Simulation summary

With r²SCAN, we obtain for an O atom (bonded to 2 In and 2 Ga; 2.93 Å from the defect) at an O vacancy holding one H (charge +1; as H on metal; the missing O was bonded to 2 Ga and 1 Zn; nearest metals Ga at 1.8 Å, Zn at 2.0 Å, Ga at 2.8 Å, Zn at 3.2 Å and In at 3.3 Å) in glassy InGaZnO$_{4}$ (remark: such values missed their lab check; a learned potential made the glass) a C_Q(¹⁷O) of 4.89 MHz and a η (EFG) of 0.57.